{"formula": "overlayer of Al2O3 on (001)-oriented In0.5Ga0.5As terminated by cations", "case": "O atom (bonded to 1 Al at 1.82 Å, 1 Ga at 1.91 Å and 1 In at 2.25 Å; 0.8 Å into the amorphous Al2O3 from the interface) in a stack", "xc": "HSE06 ΔSCF", "remark": "atoms' shifts narrowly missed their lab check; one small model of the interface; the alloy is an ordered stand-in", "O 1s core-level shift with respect to the mean binding energy in the a-Al2O3 interior [eV]": -0.42}
{"formula": "amorphous InGaZnO4 with 6.9 OH groups/nm²", "case": "O atom (in C5HF6O2; bonded to C, and to Ga of the surface; one of 2 alike) of reacted hexafluoroacetylacetone (enol) (split into C5HF6O2 (on Ga) and H (on O)), coverage 0.86 per nm²", "xc": "HSE06 ΔSCF on r²SCAN+rVV10 geometries", "remark": "not checked against measurements; one small patch, and a learned potential made the glass; the surface is metastable, as it has a lower form; other products may be lower", "core-level O 1s binding-energy shift (relative to O bonded to C in gaseous Hhfac) [eV]": -1.70}
{"formula": "a shorted capacitor of polar (Pca21) ZrO2 (001) between W(110) electrodes", "case": "6 cation planes thick, bcc W strained to fit the film, abrupt single-domain model, polarization counted from cubic fluorite", "xc": "PBEsol with a finer k-mesh on r²SCAN+rVV10 geometries", "remark": "the same calculation in r2SCAN+rVV10 missed its lab check; the film is so thin that its interfaces distort its middle; includes any change in the interface's bonding", "change in electron Schottky barrier height on polarization reversal (P away from minus toward the electrode) [eV]": -0.16}
{"formula": "a vacancy of O at the head-to-tail 90° domain wall on (101) in tetragonal PbTiO3", "case": "charge +2, defect at (0, 0.5, 0.5) of the non-polar parent's cell, one defect per 89 Å² of wall", "xc": "r²SCAN on r²SCAN+rVV10 geometries", "remark": "not checked against measurements; the periodic cell distorts the wall's potential step; uncorrected for its images' field, which can attract the wall; a lower bound", "E_a for domain-wall motion past the defect (overall, easy direction) [eV]": 0.114, "overall activation energy for the domain wall to cross the defect, harder direction [eV]": 0.378}
{"formula": "HCl adsorbed on hydroxylated rutile SnO2(110), with 4.7 terminal OH and 4.7 bridging OH per nm²", "case": "coverage 0.78 per nm², intact", "xc": "r²SCAN+rVV10", "remark": "at best metastable, as a reacted form is lower in r2SCAN+rVV10", "smallest H-acceptor separation among adsorbate-donated Cl-H···O hydrogen bonds [Å]": 1.34, "largest adsorption-induced change in Cl-H bond length [Å]": 0.170}
{"formula": "Ta(CH3)2Cl2(ads) → Ta(CH3)Cl2(ads) + CH3(ads) on Al3Ta(110) with Al termination", "xc": "r²SCAN+rVV10//rev-vdW-DF2", "remark": "the same calculation in rev-vdW-DF2 missed its lab check", "E_TS − E_IS, with the adsorbed reactant as initial state [eV]": 0.66}
{"formula": "M-phase (P21/c) HfO2 (100) film with 6 layers of metal ions and vacuum on both sides", "case": "with 1 H2O taken up on each face per 27 Å² cell", "xc": "r²SCAN+rVV10", "remark": "not checked against measurements; sensitive to the arrangement of H", "absolute vacuum-level difference between the two surfaces [eV]": 0.00, "IP − IP_bare (each from the bulk valence band edge and averaged over both faces) [eV]": -1.01}
{"formula": "amorphous Ga-Zn oxide (Ga:Zn = 1:2)", "case": "O atom (neighbours Ga at 1.87 Å (which has 4 O), Zn at 1.93 Å (4 O), Zn at 2.00 Å (5 O), Zn at 2.01 Å (4 O)), defect-free, quenched sample 2", "xc": "HSE06 ΔSCF on r²SCAN geometries", "remark": "not checked against measurements; a learned potential made the glass", "ΔBE(O 1s) relative to the O mean in the defect-free film [eV]": -0.03}
{"formula": "antipolar orthorhombic (Pbca) HfO2 with Mg on 3.12% of the cation sites and compensating vacancies on 1.56% of the O sites", "case": "clamped to the polar phase's (001) plane at -2% biaxial strain, in its own lowest orientation, one quasi-random Hf31MgO63 cell", "xc": "r²SCAN+rVV10", "unit-cell volume per cation site [Å3]": 32.85, "mean in-plane stress (tensile positive) [GPa]": -0.3}
{"formula": "gaseous Ir(PF3)3", "case": "name: tris(trifluorophosphine)iridium", "xc": "ωB97M-V//ωB97X-D3(BJ)", "Ir 5d component of the MO hosting the attached electron after geometry relaxation of the anion [%]": 49, "P 3p component of the MO hosting the attached electron after geometry relaxation of the anion [%]": 22, "P 3s component of the MO hosting the attached electron after geometry relaxation of the anion [%]": 13, "F 2p component of the MO hosting the attached electron after geometry relaxation of the anion [%]": 9, "proportion of the added electron's orbital lying outside the occupied shells of the free atoms at the optimized anion geometry [%]": 7, "√⟨r²⟩ of the excess-electron orbital at the anion's equilibrium structure [Å]": 1.8}
{"formula": "(2×1) reconstruction of clean Si(001)", "case": "band of the antisymmetric Si-H stretch of SiH2 bonded to C and Ge (one mode per cell) at the reacting site after the step SiH3CH3(g) → SiH2CH3* + H* (at neighbouring atoms of two dimers in one row (bare Ge and bare Ge)), 2.4 nm² cell", "xc": "GGA-PBEsol", "remark": "the product may have lower forms", "average interatomic distance in the bonds that stretch [Å]": 1.499}
{"formula": "gaseous Hguan", "case": "name: N,N'-diisopropyl-N'',N''-dimethylguanidine", "xc": "binary-encounter-Bethe (BEB) theory on Hartree-Fock orbitals with an ωB97M-V threshold", "remark": "not checked against measurements", "total electron-impact ionization cross section Q_ion(50 eV) [Å²]": 26.8, "total electron-impact ionization cross section Q_ion(70 eV) [Å²]": 28.8, "total electron-impact ionization cross section Q_ion(100 eV) [Å²]": 28.4, "total electron-impact ionization cross section Q_ion(200 eV) [Å²]": 22.8, "total electron-impact ionization cross section Q_ion(500 eV) [Å²]": 13.5, "total electron-impact ionization cross section Q_ion(1000 eV) [Å²]": 8.17}
{"formula": "gaseous Mg(CF3)2", "case": "name: bis(trifluoromethyl)magnesium", "xc": "binary-encounter-Bethe (BEB) theory on Hartree-Fock orbitals with an ωB97M-V threshold", "remark": "not checked against measurements", "total electron-impact ionization cross section Q_ion(100 eV) [Å²]": 10.6, "total electron-impact ionization cross section Q_ion(200 eV) [Å²]": 9.77, "total electron-impact ionization cross section Q_ion(500 eV) [Å²]": 6.50, "total electron-impact ionization cross section Q_ion(1000 eV) [Å²]": 4.15}
{"formula": "amorphous In-Ga-Zn oxide (In:Ga:Zn = 1:2:1)", "case": "O atom (bonded to 3 In and 1 Ga; 2.76 Å from the defect) at interstitial H (charge +1; as a hydroxyl; nearest metals Ga at 2.4 Å, Zn at 2.7 Å, In at 2.7 Å, Ga at 2.8 Å and In at 3.0 Å)", "xc": "HSE06 on r²SCAN geometries", "remark": "such values missed their lab check; a learned potential made the glass; the sign means little, as η is near 1", "C_Q (e²qQ/h) of ¹⁷O [MHz]": -3.29}
{"formula": "AlH(CH3)I* → Al(CH3)I* + H* on the Al-terminated Al3Ti(110) surface", "xc": "harmonic transition-state theory on RPBE//rev-vdW-DF2", "log10(k_f/s⁻¹) at 200 °C": 9.7, "log10(k_f/s⁻¹) at 300 °C": 10.4, "log10(k_f/s⁻¹) at 400 °C": 10.8, "log10 of the reverse rate constant in s⁻¹ at 300 °C, per site at unit coverages": 10.8, "log10 of the reaction probability per gas-surface collision at 300 °C": 0.0}
{"formula": "a-InGaZnO (In:Ga:Zn = 2:1:2)", "case": "O atom (bonded to 1 In and 3 Zn; 3.29 Å from the defect) at interstitial H (charge +1; as a hydroxyl; nearest metals In at 2.5 Å, In at 2.7 Å, In at 2.8 Å, Zn at 2.8 Å and In at 2.9 Å)", "xc": "LAK on r²SCAN geometries", "remark": "such values missed their lab check; a learned potential made the glass; includes a lasting rearrangement of the glass", "C_Q (e²qQ/h) of ¹⁷O [MHz]": -3.05}
{"formula": "AlH(CH3) adsorbed on Al-terminated θ-CuAl2(001) precovered with 6.8 CH3 per nm²", "case": "1.46 nm² cell", "xc": "rev-vdW-DF2", "remark": "the surface itself rearranges; the layer rearranges into a higher form than its reference, and a lower one may exist", "q_ads (Bader) [e]": 0.15, "adsorption-induced work function shift Δφ [eV]": -0.02, "ω_max of the adsorbate (harmonic) [cm^-1]": 3029}
{"formula": "dissociative attachment process e + InCl2(NC4H8) → Cl + InCl(NC4H8)⁻ in the gas phase", "case": "ligand: pyrrolidino", "xc": "ωB97M-V//ωB97X-D3(BJ)", "remark": "not checked against measurements", "thermodynamic threshold energy at 0 K [eV]": 1.19}
{"formula": "the head-to-tail 90° domain wall on (011) in polar orthorhombic (Pca21) ZrO2", "case": "a twin that exchanges b and c, by the operation (a,c,b)", "xc": "r²SCAN", "remark": "not checked against measurements", "domain wall formation energy (DWE) [mJ/m²]": 248.5, "energy barrier for collective wall migration by one step (O remains in its cation tetrahedron) [mJ/m²]": 6.3, "cross-wall polarization change (O staying in its cation tetrahedron) [μC cm⁻²]": 73.1}
{"formula": "bare copper(111)", "case": "bis(cyclopentadienyl)dimethylhafnium adsorbed, 0.88 nm² cell", "xc": "rev-vdW-DF2//r²SCAN+rVV10", "remark": "this method missed its lab check on desorption", "adsorption energy for molecular (undissociated) adsorption, negative if favorable [eV]": -0.69}
{"formula": "diamond-cubic Ge", "sg": "Fd-3m", "case": "Au on Ge's site, net spin 1 μB at charge 0 and 0 μB at charge -1", "xc": "r²SCAN", "remark": "the spin is unsure; depends on the cell's size; such barriers missed their lab check, and real ones can be far lower", "Marcus barrier for conduction-band electron capture by the 0 charge state [eV]": 0.30, "Marcus activation energy for hole capture by the defect in charge state -1 [eV]": 0.16}
{"formula": "cleavage of the Ge–O bond by the oxygen atom of NH2OH in a Ge(OH)3-OGe(OH)3 cluster representing GeO2 in water", "case": "3 further explicit waters, etchant at 1 mol/L, associative path", "xc": "r²SCAN-D4/SMD//B3LYP-D4", "remark": "this method missed its lab check", "ΔG‡(25 °C, largest rise from reactants or any earlier minimum) [kJ mol⁻¹]": 47.3, "log10 of the Eyring rate constant per bond (s⁻¹) at 25 °C and 1 M etchant": 4.5}
{"formula": "antipolar orthorhombic (Pbca) HfO2 with Al on 12.5% of the cation sites and compensating vacancies on 3.12% of the O sites, with the dopants filling adjacent cation planes in turn, normal to the polar phase's a axis", "case": "stress-free, Hf28Al4O62 cell", "xc": "LDA", "remark": "not checked against measurements", "shortest pseudocubic lattice parameter [Å]": 4.934, "intermediate pseudo-cubic cell parameter [Å]": 4.950, "longest pseudocubic lattice parameter [Å]": 5.133}
{"formula": "gas-phase dissociative electron attachment e⁻ + ZrCpMe2 → ZrCpMe + CH3⁻", "xc": "ωB97M-V//ωB97X-D3(BJ)", "remark": "not checked against measurements", "thermodynamic threshold energy at 0 K [eV]": 3.00}
{"formula": "fluorinated MgO(111), with 13.1 bridging F per nm²", "case": "surface O atom (bonded to 6 Mg; 2.2 Å below the surface's top heavy atom; one of 12 alike)", "xc": "r²SCAN ΔSCF on r²SCAN+rVV10 geometries", "remark": "its lab check passed, but had no case like this", "oxygen 1s ionisation energy referred to the vacuum level and calibrated against one measured line [eV]": 536.69}
{"formula": "H interstitial near the amorphous Al2O3/amorphous InGa3Zn2O8 interface", "case": "5.5 Å into the amorphous InGa3Zn2O8 from interface 2, bonded to 1 O at charge +1, bonded to 2 Ga at charge -1", "xc": "HSE06", "remark": "one site in one model; one charge is only metastable; the glass itself may hold the carrier; this method missed its lab check", "thermodynamic charge-state transition energy (+1/-1) measured from the valence band top of amorphous InGa3Zn2O8 [eV]": 3.62, "thermodynamic transition level (+1/-1), energy below the conduction band minimum of amorphous InGa3Zn2O8 [eV]": -0.76, "thermodynamic charge-state transition energy (+1/-1) measured from the valence band top of amorphous Al2O3 [eV]": 3.21, "thermodynamic transition level (+1/-1), energy below the conduction band minimum of amorphous Al2O3 [eV]": 2.23}
{"formula": "rock-salt TiN", "sg": "Fm-3m", "case": "As migration by the vacancy mechanism, path: the lowest for long-range travel, on N's site, paired with a vacancy of N", "xc": "r²SCAN", "remark": "a rival form or path lies close; not checked against measurements", "activation volume for migration (positive when the barrier increases with pressure) [Å3]": 6.7, "strain derivative of the migration barrier for biaxial strain in the (001) plane (tensile positive), minimum over orientations [meV/%]": -281, "biaxial strain sensitivity of the activation energy for migration, (001) plane, tension positive, signed maximum over orientations [meV/%]": -150, "min. dE_m/dε over orientations (uniaxial stress ∥ [100], tensile ε > 0) [meV/%]": -115, "maximum strain derivative of the migration barrier over orientations, uniaxial stress along [100] (tensile strain positive) [meV/%]": -8}
{"formula": "dissociative electron ionisation of isolated ZrF4(OH2) (products: ZrF4, H2O⁺, 2 e⁻)", "xc": "ωB97M-V//ωB97X-D3(BJ)", "remark": "not checked against measurements", "thermodynamic threshold energy at 0 K [eV]": 13.18}
{"formula": "Al2O3 with an amorphous structure", "case": "reaction Al-O + NH3 → Al-NH2 + H-O of one molecule with one Al-O bond, lowest found in a search over such bonds", "xc": "r²SCAN+rVV10", "remark": "this method missed its lab check on reaction energies; a learned potential made the glass; the search is unsure in glasses with a metal; the attacked bond doesn't fully break", "reaction energy relative to the gas-phase molecule and the pristine glass (negative = exothermic) [eV]": -0.24}
{"formula": "Ni2Si", "sg": "Pnma, no. 62", "case": "paired Ni and Si vacancies", "xc": "RPBE + transition-state theory with r²SCAN vibrations", "remark": "the same calculation in r2SCAN missed its lab check on diffusion in compounds; a lower path may exist", "log10 of the defect diffusion coefficient along the a axis in cm²/s at 300 °C": -10.3}
{"formula": "bare tungsten(110)", "case": "reaction [C5H7O2]* + HfCl4 → Cl* + [C5H7O2]HfCl3* at a full inhibitor layer of acetylacetone (enol) (bound by Hacac → C5H7O2* + ½ H2; 2.7 per nm²), 1.48 nm² cell, gas at 10 Pa", "xc": "transition-state theory on optB88-vdW//r²SCAN+rVV10", "remark": "not checked against measurements; a higher saddle may lie on the way; an unconfirmed saddle; with estimated vibrations", "log10 of the forward rate constant from the adsorbed state (s⁻¹) at 250 °C": 1.7}
{"formula": "amorphous oxide of Ga and Zn in the atomic ratio 1:5", "case": "O atom (bonded to 1 Ga and 3 Zn; 3.42 Å from the defect) at an O vacancy holding one H (charge -1; as H on metal; the missing O was bonded to 4 Zn; nearest metals Zn at 1.4 Å, Zn at 1.6 Å, Zn at 1.8 Å, Zn at 2.2 Å and Zn at 3.6 Å)", "xc": "LAK on r²SCAN geometries", "remark": "such values missed their lab check; a learned potential made the glass; metals trap two of the electrons, and in HSE06 such forms are almost never as stable as charge +1", "C_Q (e²qQ/h) of ¹⁷O [MHz]": -2.56}